Simulation summary

crystal; symmetry; system; functional; remark; mean Fermi velocity [×10⁵ m/s]
LaCu2Sn2; P4/nmm; r2SCAN structure; DFT-HSE06; -; 8.45
hexagonal Pt3Nb5O; P6_3/mcm, no. 193; crystal structure from r2SCAN; DFT-r2SCAN; -; 3.19
orthorhombic CuNi2Ti; Pmmn, no. 59; geometry optimized at the r²SCAN level, axis convention a < c < b; DFT-PBEsol; -; 4.03
tetragonal ZnZr2; I4/mmm, no. 139; crystal structure from r2SCAN; r2SCAN with spin–orbit coupling; the lattice has imaginary phonons at 295 K in one or more functionals; 4.01